DFT results

| Crystal | System | Theory | Remark | Result |
|---|---|---|---|---|
| amorphous SiO$_2$ with 4.1 OH groups per square nanometer | reaction O-H* + SiMe2(NMe2)2 → O-SiMe2(NMe2)* + HNMe2 (first ligand exchange), in-plane supercell area 1.45 nm² | r2SCAN+rVV10 | this method missed its lab check on barriers; a higher saddle may lie on the way; one patch of a glass that a learned potential made; other bonds change too; the path ends above the lowest product, and the step's own rise may be far lower; the saddle covers only a later part of the step | overall reaction barrier, maximum energy rise from any state to a subsequent state, including product desorption 0.87 eV |
| GaAs(110) (clean surface) | etch step *Ga + *AsH2 + HBr(g) → *Ga-Br + AsH3(g) (HBr turning AsH2 into AsH3; once the site has reacted with 2 HBr), A$_{cell}$ = 1.35 nm² | r2SCAN+rVV10 | not checked against measurements; a better way to the gas may need less; the barrier may be largely the molecule's release from another site | effective barrier (largest energy rise from an earlier to a later state along the pathway, including desorption) 1.03 eV |
| outward hopping of H at the Al termination of Al$_3$Ti(110) | H coverage 10.0 atoms/nm² (7 per cell), most weakly bound atom moving from its most stable subsurface site (depth ≤ 2.15 Å) to its most stable surface site, the rest staying adsorbed | r2SCAN+rVV10 on rescaled rev-vdW-DF2 geometries | not checked against measurements | overall ΔE‡ (no ZPE correction) 0.13 eV |
| bare amorphous HfO2 | etch step *Hf + *OH + HCl(g) → *Hf-Cl + H2O(g) (HCl turning OH into H2O; once the site has reacted with 1 HCl), 1.19 nm² cell | rev-vdW-DF2//r2SCAN+rVV10 | not checked against measurements; a barrierless path may exist; a higher saddle may lie on the way; one patch of a glass that a learned potential made | overall activation energy with desorption included, taken as the largest climb from any state to a later one 0.55 eV |